Computed values

## cubic BaSrZr$_{2}$O$_{6}$ (Fm-3m)
r2SCAN results
formation energy: -3.62 eV per atom

## Ir4Pd (C2/m)
PET-OMat-S (machine-learned potential) results
formation energy: 0.05 eV per atom

## Bi1 Ge1 Sb1 Te4, free-standing 2D crystal
PBE results
remark: doubtful: it includes the strain energy of another functional's geometry
formation energy: -0.12 eV per atom

## monoclinic gallium(II) telluride (C2/m), two-dimensional crystal, 1-layer-thick film
PBE+D3 results
remark: doubtful: it includes the strain energy of another functional's geometry
formation energy: -0.32 eV per atom

## monoclinic Sb$_{4}$S$_{3}$Se$_{3}$ (Pm)
LDA results
formation energy: -0.27 eV per atom

## tetragonal Ti$_{2}$HfCN$_{2}$ (I4/mmm)
PBE results
formation energy: -1.44 eV per atom

## monoclinic ZrHf$_{5}$C$_{3}$N$_{3}$ (Cm)
PBEsol results
formation energy: -1.67 eV per atom

## trigonal Ga$_{2}$Al$_{2}$SbAs$_{3}$ (P3m1)
PBEsol results
formation energy: -0.28 eV per atom

## tetragonal niobium oxide phosphate (NbPO$_{5}$) (P4/nmm)
MACE-MPA-0 (machine-learned potential) results
formation energy: -2.60 eV per atom

## monoclinic NbWS$_{3}$Se (C2/m), two-dimensional crystal, 1-layer-thick film
SevenNet-l3i5 (machine-learned potential) results
remark: doubtful: it includes the strain energy of another functional's geometry
formation energy: -0.85 eV per atom

## trigonal CrMoCN (P3m1)
MACE-MPA-0 (machine-learned potential) results
formation energy: -0.21 eV per atom

## monoclinic SnGeSe$_{4}$ (C2/m), two-dimensional crystal, 1-layer-thick film
PBE+D3 results
remark: doubtful: it includes the strain energy of another functional's geometry
formation energy: -0.15 eV per atom

## cubic ZrTi$_{3}$Pd$_{4}$Sn$_{4}$ (P-43m)
r2SCAN results
formation energy: -0.69 eV per atom

## Mo2N (R-3m)
PBEsol results
formation energy: -0.40 eV per atom
expt.: Mo2N (phase not stated): formation enthalpy = -19.5 kcal/mol (298.15 K, combustion calorimetry)

## MoCoSi (F-43m)
PBEsol results
formation energy: -0.25 eV per atom

## C40 VSi2 (P6222)
PBEsol results
formation energy: -0.59 eV per atom
expt.: formation enthalpy = -125.6 kJ/mol (hexagonal)

## monoclinic Sc$_{3}$AlInN$_{5}$ (P2/m)
PET-MAD-S 1.6 (machine-learned potential) results
formation energy: -1.55 eV per atom

## monoclinic Ti$_{5}$C$_{2}$N$_{3}$ (C2/m)
PET-OMAD-S (machine-learned potential) results
formation energy: -1.60 eV per atom

## monoclinic Cd$_{2}$Hg$_{8}$S$_{8}$TeSe (Pm)
LDA results
formation energy: -0.32 eV per atom

## trigonal HfTa$_{2}$O$_{6}$ (P-3m1)
PBE results
formation energy: -2.70 eV per atom

## rhombohedral SnBiSbTe$_{4}$ (R3m), two-dimensional crystal, 1-layer-thick film
PET-OMat-S (machine-learned potential) results
remark: doubtful: it includes the strain energy of another functional's geometry
formation energy: -0.21 eV per atom

## triclinic Si$_{2}$Se$_{3}$S (P1)
LDA results
remark: doubtful: it includes the strain energy of another functional's geometry
formation energy: -0.45 eV per atom

## monoclinic InGa$_{2}$AlO$_{6}$ (Cm)
WC results
remark: doubtful: it includes the strain energy of another functional's geometry
formation energy: -2.05 eV per atom

## trigonal Pb$_{3}$C$_{2}$Ge (P3m1)
r2SCAN results
remark: doubtful: it includes the strain energy of another functional's geometry
formation energy: 1.14 eV per atom

## GaAlAsSb (P3m1)
PET-OMat-S (machine-learned potential) results
formation energy: -0.25 eV per atom

## pyrochlore indium digermanate
SevenNet-0+D3(BJ) (machine-learned potential) results
formation energy: -1.74 eV per atom

## monoclinic TaSnSe$_{4}$ (P2/m)
PET-OMAD-S (machine-learned potential) results
remark: doubtful: it includes the strain energy of another functional's geometry
formation energy: -0.55 eV per atom

## cubic Au$_{3}$Cd (Pm-3m)
PBE results
formation energy: -0.13 eV per atom

## hexagonal Ti$_{3}$Co$_{3}$SiGe$_{2}$ (P-6)
PBE results
formation energy: -0.66 eV per atom

## TiGe$_{3}$S$_{4}$Se$_{4}$, two-dimensional crystal
PBEsol results
formation energy: -0.43 eV per atom

## orthorhombic Al$_{3}$GaSb$_{2}$As$_{2}$ (Cmm2)
r2SCAN results
formation energy: -0.39 eV per atom

## CoSBr (Pmmn)
rVV10 results
formation energy: -0.59 eV per atom